DFT results

Task: estimate the r²SCAN+rVV10 result for the reaction Mg-O + HCl → Mg-Cl + H-O of one molecule with one Mg-O bond in MgSiO₃ in the amorphous state (at one 2.1 Å bond picked as typical, with the attacked Mg bonded to 5 O, and the leaving O to 1 Si and 3 Mg at angles of 89°, 94° and 141° to the bond, in the product) (remark: a learned potential made the glass; other bonds change too; the molecule falls apart with no barrier).
Answer: distance between the attacked Mg and the leaving O 3.18 angstrom, distance of the molecule's chlorine atom from the attacked magnesium atom 2.38 angstrom, interatomic distance between the reacting molecule's Cl and the migrating H 3.37 angstrom and distance d(O–H) between the leaving and transferred atoms 0.99 angstrom